r2SCAN ΔSCF on r2SCAN+rVV10 geometries run on (101) surface of α-cristobalite SiO2 bearing 2.4 trimethylsiloxy and 2.4 OH groups per square nanometer, C atom (in C4H8O; bonded to H, O and C, and to C of the surface) of reacted butanal (turned into C5H11O (with CH3 from the slab, on Si)), adsorbed at a surface density of 0.61 × 10¹⁴ per cm² (remark: its lab check passed, but had no case like this; one of several forms of this termination; other products may be lower) finished: C 1s binding energy (referenced to the vacuum level of the adsorbate-free surface, calibrated to one measured line) = 291.09 eV
ωB97M(2)//PBE0-D3(BJ) run on gas-phase reaction TeH(vinyl) → TeH2 + C2H2 (remark: not checked against measurements) finished: ΔH_rxn at 298 K = 135.0 kJ/mol
PBE0-D3(BJ)/SMD//B3LYP-D4 run on aqueous cleavage of the Si-F bond of Si(OH)3-F by HO2⁻ (keeping its O-O bond), 1 M etchant, 3 more waters treated explicitly, associative channel (remark: this method missed its lab check) finished: ΔG of the reactant complex vs. separated reactants (25 °C) = -25.9 kJ/mol, first transition-state free energy referenced to the reactants at infinite separation (silicon–oxygen bond formation, 25 °C) = 11.1 kJ/mol, ΔG of the adduct intermediate with respect to the separate reactants at 25 °C = -16.1 kJ/mol, ΔG‡(TS2) with respect to the separated reactants for Si–F bond scission at 25 °C = 13.4 kJ/mol, ΔG of the product complex vs. separated reactants (25 °C) = -19.8 kJ/mol
r2SCAN ΔSCF run on IGZO (space group P2/m), complex of magnesium substituting for zinc and tin substituting for indium, Ga and Zn ordered in rows, charge +1, on the In site with 6 O at 2.17 to 2.23 Å, atom: Mg with 5 O at 1.96 to 2.19 Å, part of the defect (remark: such values missed their lab check, which had only other elements; the frozen core may make Mg's shifts 10 to 20% too large) finished: Mg 2p XPS chemical shift vs. Mg on the Zn site (q = 0) = 0.32 eV, initial-state term of ΔE_B(Mg 2p) (reference: Mg on the Zn site, defect charge 0) = 0.31 eV, final-state component of the Mg 2p CLS (vs. Mg_Zn with q = 0) = 0.01 eV
DFT (PBEsol) run on anatase TiO2 with 3 Sn for Ti in 8 formula units, one quasi-random cell, stress-free, space group P2, the ideal anatase cell's axes a ≤ b, single domain at 0 K and fixed strain (remark: the same calculation in r2SCAN+rVV10 missed its lab check) finished: large-signal permittivity along b over ±1 MV/cm = 46.0, change in b-axis polarization from 0 to 1 MV/cm, for the stiffer sign of the field = 3.91 μC/cm2, b-axis energy storage density (ESD) at 1 MV/cm in the stiffer sense = 1.85 J/cm³, electric-field-induced polarisation under 1 MV/cm in the more polarisable sense of the b axis = 4.05 μC/cm2, W_st (1 MV/cm, E ∥ b, softer sense) = 1.91 J/cm³
r2SCAN+rVV10 run on Ru (0001), bare, reaction Hf(NMe2)4 → C8H23HfN4* + H* (by C-H scission; Hf(NMe2)4 = tetrakis(dimethylamido)hafnium) at a full inhibitor layer of bis(dimethylamino)dimethylsilane (bound by SiMe2(NMe2)2 → SiC6H17N2* + ½ H2; 1.9 per nm²), less one molecule per cell,, A = 1.57 nm² per cell (remark: not checked against measurements) finished: reaction energy from the separated reactants to the adsorbed products = -1.76 eV
r2SCAN meta-GGA run on titanium nitride (space group Fm-3m), fully relaxed (001)[100] shear deformation finished: ΔV/V_0 at shear strain γ = 21% = 0.6 %, ΔV/V_0 at shear strain γ = 24.5% = 1.1 %, ΔV/V_0 at shear strain γ = 28% = 2.1 %, ΔV/V_0 at shear strain γ = 31.5% = 3.8 %, ΔV/V_0 at shear strain γ = 35% = 6.3 %
r2SCAN meta-GGA run on amorphous In-Zn oxide (In:Zn = 5:1), O atom (bonded to 4 In; 2.89 Å from the defect) at interstitial H (charge +1; as a hydroxyl; nearest metals In at 2.5 Å, In at 2.6 Å, In at 2.7 Å, In at 2.9 Å and In at 3.0 Å) (remark: not checked against measurements; a learned potential made the glass; without the cell's charged background, about 0.2 eV higher per unit of positive charge; with the core hole its sign may differ) finished: O 1s binding energy shift without final-state effects, relative to the O average in the defect-free film = -0.28 eV, defect-induced initial-state shift in the O 1s binding energy of the same atom = -0.09 eV
r2SCAN meta-GGA run on β-gallium oxide (space group C2/m), complex of beryllium substituting for gallium and a hydrogen interstitial defect, charge +1, at a 4-fold site of Ga, C1 symmetry, local vibrational mode: the 3rd highest of 3, mainly a stretch of O-Be (remark: may lie within the host's longitudinal optical band) finished: kinetic energy distribution (KED) fraction for the Be atom in the defect = 0.52, normalized kinetic energy distribution (KED) weight in the mode for a neighboring O atom 1.58 Å away from the defect's Be = 0.23, kinetic energy distribution (KED) fraction for the H atom in the defect = 0.06
a collision-limit estimate on r2SCAN-D4//PBE0-D3(BJ) run on gas-phase reaction B(CF3)Cl2 → B(CF3)Cl + Cl (remark: not checked against measurements) finished: log10 of the upper-bound first-order rate constant (s⁻¹) in the high-pressure limit at 200 °C = -37.7, log10 of the upper-bound first-order rate constant (s⁻¹) in the high-pressure limit at 300 °C = -28.1, log10 of the upper-bound first-order rate constant (s⁻¹) in the high-pressure limit at 400 °C = -21.4
transition-state theory with Eckart tunneling on PBE0-D3(BJ)//ωB97X-D3(BJ) run on oxidative addition RhCl3(g) + H2(g) → RhH2Cl3(g) (remark: the same calculation in ωB97M-V missed its lab check on rates; a ground state's spin is unsure; one step's saddle wasn't found in DFT; a far lower saddle may exist; may be far slower at low pressure; another path may be far faster) finished: log₁₀ of the rate coefficient in cm³ molecule⁻¹ s⁻¹ at 100 °C in the high-pressure limit = -12.4, log₁₀ of the rate coefficient in cm³ molecule⁻¹ s⁻¹ at 200 °C in the high-pressure limit = -12.3, log₁₀ of the rate coefficient in cm³ molecule⁻¹ s⁻¹ at 300 °C in the high-pressure limit = -12.1, log₁₀ of the rate coefficient in cm³ molecule⁻¹ s⁻¹ at 400 °C in the high-pressure limit = -12.0
RPBE//rev-vdW-DF2 run on surface reaction CCCHO_ads → HCO_ads + C2_ads over Mo(111) finished: activation barrier relative to the adsorbed reactant = 0.34 eV
r2SCAN on r2SCAN+rVV10 geometries run on a free-standing (001) film of 6 cation layers cut from polar orthorhombic (Pca21) Hf0.5Zr0.5O2, polar axis c, Hf and Zr in alternate planes, with 1 HCl taken up on each face per 26 Å² cell, faces named by its polarization as cut (remark: not checked against measurements) finished: ΔE_bulk of the parent phase relative to the m-phase (P21/c) = 55.3 meV per cation
rev-vdW-DF2 run on adsorbed SiH3I on Si/Ti-terminated Ti5Si3(0001) (remark: this method missed its lab check on binding energies; the program warned about an electronic state; an adsorbate has partly split) finished: adsorption Gibbs free energy ΔG_ads(T, p) at T = 200 °C and p = 10 Pa, harmonic approximation = -1.61 eV, adsorption Gibbs free energy ΔG_ads(T, p) at T = 300 °C and p = 10 Pa, harmonic approximation = -1.35 eV, adsorption Gibbs free energy ΔG_ads(T, p) at T = 400 °C and p = 10 Pa, harmonic approximation = -1.09 eV
r2SCAN with semicore states run on amorphous In-Ga-Zn-O (In:Ga:Zn = 1:1:4), Zn atom (bonded to 4 O at 1.93 to 2.06 Å), defect-free, melt-quenched sample 4 (remark: such values missed their lab check; a learned potential made the glass) finished: ⁶⁷Zn quadrupolar coupling constant C_Q = -20.8 MHz
ωB97M-V//ωB97X-D3(BJ) run on gas-phase dissociative ionization e⁻ + InCl(OMe) → InCl + OCH3⁺ (rearranged) + 2 e⁻ (remark: not checked against measurements) finished: 0 K thermochemical threshold energy = 8.15 eV
r2SCAN+rVV10 run on wurtzite-structure GaN with 16.7% of its cation sites occupied by La, (0001) film, biaxial strain ε = -1%, one quasi-random cation arrangement in a Ga40La8N48 cell (remark: not checked against measurements) finished: static k value perpendicular to the c-axis at fixed strain = 12.52, static k value along c at fixed strain = 14.27
scalar-relativistic r2SCAN run on isolated neutral H–Ca atom pair, lab energies for H on stationary Ca, classical scattering off the repulsive wall of the lowest electronic state found (remark: not checked against measurements) finished: nuclear stopping cross-section ε_n at an incident energy of 103 eV = 4.08 eV Å², nuclear stopping cross-section ε_n at an incident energy of 308 eV = 5.17 eV Å², nuclear stopping cross-section ε_n at an incident energy of 1025 eV = 5.01 eV Å², nuclear stopping cross-section ε_n at an incident energy of 3075 eV = 3.93 eV Å²
RPBE//rev-vdW-DF2 run on beta′-molybdenum trioxide (remark: not checked against measurements) finished: G_f at 200 °C vs. solid Mo and O2 gas at 1 bar (harmonic) = -1.448 eV per atom, G_f at 300 °C vs. solid Mo and O2 gas at 1 bar (harmonic) = -1.382 eV per atom, G_f at 400 °C vs. solid Mo and O2 gas at 1 bar (harmonic) = -1.317 eV per atom
binary-encounter-Bethe (BEB) theory on Hartree-Fock orbitals with an ωB97M-V threshold run on gaseous GaF2Br, name: bromodifluorogallium (remark: not checked against measurements) finished: total electron-impact ionization cross section at 12 eV = 0.0172 Å², total electron-impact ionization cross section at 15 eV = 0.632 Å², total electron-impact ionization cross section at 20 eV = 2.06 Å², total electron-impact ionization cross section at 30 eV = 4.46 Å², total electron-impact ionization cross section at 50 eV = 6.71 Å², total electron-impact ionization cross section at 70 eV = 7.47 Å²
scalar-relativistic LDA run on isolated neutral Fe–Sr atom pair, lowest state found, referenced to the free atoms (remark: not checked against measurements) finished: interatomic potential at 0.25 Å = 10103.4 eV, interatomic potential at 0.3 Å = 6696.7 eV, interatomic potential at 0.35 Å = 4437.8 eV, interatomic potential at 0.4 Å = 3058.3 eV, interatomic potential at 0.45 Å = 2192.5 eV, interatomic potential at 0.5 Å = 1605.1 eV
detailed balance with unit sticking on r2SCAN+rVV10//rev-vdW-DF2 run on Si-terminated MoSi2(10-11) slab (hexagonal bulk structure) with MoOBr3 adsorbed (remark: the same calculation in rev-vdW-DF2 missed its lab check on binding energies; the surface itself rearranges; some starts fell apart, so it may be short-lived) finished: desorption rate constant at 200 °C, log10(k/s⁻¹) = -18.4, desorption rate constant at 300 °C, log10(k/s⁻¹) = -11.8, desorption rate constant at 400 °C, log10(k/s⁻¹) = -7.3
DFT (PBEsol) run on Ba-doped polar orthorhombic ZrO2 (Pca2₁) with Ba on 3.12% of cation sites and charge-compensating vacancies on 1.56% of O sites, (111) film, 0% biaxial strain, one Zr31BaO63 SQS, lowest-barrier unconstrained switching path found, 32 f.u. (remark: not checked against measurements) finished: switching barrier E_b = 43.3 meV per formula unit
r2SCAN ΔSCF on r2SCAN+rVV10 geometries run on clean α-Al2O3(0001) slab, O atom (in C5HF6O2; bonded to C, and to Al of the surface; one of 2 alike) of reacted hexafluoroacetylacetone (enol) (split into C5HF6O2 (on Al) and H (on O)), adsorbed at a surface density of 0.73 × 10¹⁴ per cm² (remark: its lab check passed, but had no case like this; other products may be lower; less sure, as electrons probably drifted into a level that the hole pulls down) finished: O 1s binding energy (referenced to the vacuum level of the adsorbate-free surface, calibrated to one measured line) = 538.51 eV, O 1s binding energy shift relative to the substrate peak = 3.17 eV, ΔBE_final(O 1s) vs. substrate peak = 0.24 eV